r²SCAN predicts that an Al interstitial (Alᵢ) in hexagonal Ni₇B₃ (P6₃mc) has a total magnetic moment of the cell with one extra Al atom relative to the pristine cell of 0.00 μB.
r²SCAN gives an Al interstitial (Alᵢ) in triclinic CoNi₇Si₈ (P1̄) a total magnetic moment of the cell with one extra Al atom relative to the pristine cell of 0.00 μB.
r²SCAN predicts that an Al interstitial (Alᵢ) in tetragonal Hf₅Si₄ (P4₁2₁2) has a total magnetic moment of the cell with one extra Al atom relative to the pristine cell of 0.00 μB.
r2SCAN+rVV10 predicts that an Al interstitial (Alᵢ) in tetragonal AgIn₃P₂Te₂ (P4̄m2) has a total magnetic moment of the cell with one extra Al atom relative to the pristine cell of 0.00 μB.
r²SCAN predicts that an Al interstitial (Alᵢ) in monoclinic TiGeSi (C2/c) has a total magnetic moment of the cell with one extra Al atom relative to the pristine cell of 0.00 μB.
r²SCAN gives interstitial Al in β-Si3N4 (P63/m) a total magnetic moment of the cell with one extra Al atom relative to the pristine cell of 1 μB.
r²SCAN predicts that an Al self-interstitial (Alᵢ) in tetragonal Al₄Si (I4/m) has a total magnetic moment of the cell with one extra Al atom relative to the pristine cell of 0.00 μB.
r²SCAN gives an Al interstitial (Alᵢ) in monoclinic Pt₅Ge (C2/m) a total magnetic moment of the cell with one extra Al atom relative to the pristine cell of 0.00 μB.